First-principles data

r2SCAN+rVV10//rev-vdW-DF2 run on Al adatom overlayer on Mo(321), periodic surface cell of 1.11 square nanometres (remark: not checked against measurements) finished: adsorbate formation energy averaged over the layer, 0.9 nm⁻², taking Al(s) as the zero of energy for Al = -1.30 eV, adsorbate formation energy averaged over the layer, 5.4 nm⁻², taking Al(s) as the zero of energy for Al = -1.58 eV, adsorbate formation energy averaged over the layer, 10.8 nm⁻², taking Al(s) as the zero of energy for Al = -1.25 eV, adsorbate formation energy averaged over the layer, 16.2 nm⁻², taking Al(s) as the zero of energy for Al = -0.86 eV
LAK on r2SCAN geometries run on Ga2O3 (amorphous), O atom (bonded to 3 Ga at 1.85 to 2.00 Å) (the lower in coupling of 2 such), no defects, quench #3 (remark: such values missed their lab check; a learned potential made the glass) finished: C_Q(¹⁷O) = 5.23 MHz
r2SCAN run on P42/mnm SnO2 containing 8.6×10²⁰ H atoms/cm³ in place of 1.56% of the O atoms, periodic charge-neutral doping, pristine r2SCAN lattice constants, SOC not included (remark: the same calculation in HSE06 missed its lab check) finished: optical band gap widening of the undoped host with the same number of electrons in the rigid-band model = 1.279 eV, optical effective mass for the same electron doping modeled by a rigid Fermi-level shift in the undoped host = 0.377 m_e, unscreened ħω_p (undoped host, rigid bands, same electron concentration) = 1.78 eV
r2SCAN+rVV10 run on clean NiO(100) slab, reaction Ni* + CH3OH(g) → Ni(OCH3)* + H* (on O) at a top Ni atom (originally bonded to 5 O), in-plane supercell area: 1.38 nm2 (remark: not checked against measurements) finished: reaction energy of ligand uptake = 0.29 eV
r2SCAN+rVV10 run on P42/nmc-phase ZrO2 whose cation sites are 6.25% Al and whose O sites are 1.56% vacant, the vacancies compensating the dopant, -2% biaxial strain relative to the polar phase's (111) plane, lowest-energy orientation for this phase, one Zr30Al2O63 SQS cell finished: Born effective charge Z* of Al (average) = 3.29 e, Born effective charge Z* of Zr (average) = 5.34 e, Born effective charge Z* of O (average) = -2.65 e
HSE06 on r2SCAN geometries run on amorphous indium gallium oxide with an atomic In:Ga ratio of 2:1, O atom (bonded to 3 In; 3.30 Å from the defect) at an O vacancy holding one H (charge +1; as H on metal; the missing O was bonded to 2 In and 1 Ga; nearest metals In at 2.0 Å, In at 2.1 Å, Ga at 2.8 Å, In at 3.1 Å and Ga at 3.2 Å) (remark: such values missed their lab check; a learned potential made the glass; includes a lasting rearrangement of the glass) finished: C_Q(¹⁷O) = 6.66 MHz
r2SCAN run on V_O complex with 2 N replacing 2 neighboring O, near the a-HfO2/a-In2O3 interface, 5.4 Å into the a-HfO2 from interface 1 (remark: one site in one model; one charge is only metastable; a nearby site is lower; a lower state of another sort isn't counted; includes a wider rearrangement of the stack; the same calculation in HSE06 missed its lab check) finished: defect level (+2/+1) above E_V of a-In2O3 = 3.24 eV, defect level (+2/0) above E_V of a-In2O3 = 1.98 eV
HSE06 run on monoclinic HfO2 in P21/c, substitutional copper on the hafnium site, total magnetic moment 1 μB for q = 0 and 2 μB for q = -1, metastable configuration at q = -1 (remark: the same atoms are lower as another defect) finished: trap level E_t − E_v (0/-1) = 1.24 eV, trap depth E_c − E_t (0/-1) = 4.48 eV
harmonic transition-state theory on optB88-vdW//rev-vdW-DF2 run on CH3O(ads) → HCHO(ads) + H(ads) on Si-terminated C54-phase TiSi2(111) (remark: the same calculation in rev-vdW-DF2 missed its lab check on barriers) finished: log10 of the rate constant of the forward reaction in s⁻¹ at 200 °C = -1.0, log10 of the rate constant of the forward reaction in s⁻¹ at 300 °C = 1.3, log10 of the rate constant of the forward reaction in s⁻¹ at 400 °C = 3.0, lg(k_rev/s⁻¹) at 300 °C, site-normalised, unit coverages = 5.0
HSE06 on r2SCAN+rVV10 geometries run on polar orthorhombic ZrO2 (space group 29) with cation-site Gd at 6.25% and compensating O vacancies on 1.56% of the O sublattice, film orientation (111), biaxial strain -2%, one Zr30Gd2O63 SQS, switching path: uniform, polar ↔ spacer layer swap (remark: the polar phase is strongly distorted; 4f levels left out) finished: calculated band gap (at the transition state) = 5.46 eV
ωB97M-V//ωB97X-D3(BJ) run on gas-phase dissociative ionization e⁻ + In(C5Me5)Me → In(C5Me5) + CH3⁺ + 2 e⁻ (remark: not checked against measurements) finished: thermochemical threshold E_th(0 K) = 10.06 eV
r2SCAN run on Si dangling bond (two Si and one O back bonds) near the interface of HfO2 on Si(001) with a SiO2 interlayer, 0.6 Å into the Si from interface 1, the upper (001) face of Si against SiO2, total charge 0, reaction: Si• + NH3 → Si-NH2 + H (remark: one path at one site in one model; the bonds that change differ from those named; the released atom ends up bonded, not free; may include a change elsewhere in the stack; the products have a lower arrangement; not checked against measurements) finished: activation energy for the reverse reaction, E_a,r = 0.86 eV
B2GP-PLYP-D3(BJ)//ωB97X-D3(BJ) run on gas-phase dissociative electron attachment e⁻ + MoCl3(PMe3) → MoCl3⁻ + PMe3 (remark: not checked against measurements; a ground state's spin is unsure) finished: thermochemical threshold E_th(0 K) = -0.78 eV
optB88-vdW//r2SCAN+rVV10 run on a-Ta2O5 slab with 4.7 surface OH per nm², reaction Hf(NMe2)4 → HfC8H24N4(H2)* (in which the surface's O-H bond parts, with what it took from the surface in brackets; Hf(NMe2)4 = tetrakis(dimethylamido)hafnium), 1.27 nm² periodic slab model (remark: not checked against measurements; one patch of a glass that a learned potential made; the slab has a lower form) finished: E(adsorbed products) − E(separated reactants) = -3.21 eV
r2SCAN on r2SCAN+rVV10 geometries run on amorphous Si4O5N2, one N2 molecule, at one cell's lowest site, centred 2.75 Å from the nearest atom of the undisturbed glass, closest contact N to O 2.72 Å (remark: not checked against measurements; a learned potential made the glass) finished: solution energy E_sol (gas-phase reference, negative = bound) = 0.19 eV
RPBE//r2SCAN+rVV10 run on AlN(10-10), with one OH on each top Al and one H on each top N, after adsorbing 6.5 HF per nm², removal of one surface atom as NH3(g), in-plane supercell area: 0.93 nm2 (remark: not checked against measurements; a rebuilt layer, which a real surface needn't reach; an upper bound; the starting surface has a lower form) finished: lowest-energy removal cost among the sites examined, any ligands taken off the surface = 0.15 eV